Q: What does the learned potential PET-OMATPES (at r2SCAN's structures) give for FeSc (Pm-3m, #221)?
A: The ML-potential formation energy E<sub>form</sub> is 0.110 eV per atom, the MLIP energy relative to the mixture of competing phases of other compositions is 237 meV per atom and the machine-learned force field (MLFF) pressure in the DFT-optimised unit cell is -0.2 GPa.